r²SCAN predicts that Al6PN2As3 (space group No. 157) has an energy of mixing from Al2PAs and Al2NAs in the P3m1 structure of -32.10 meV/atom.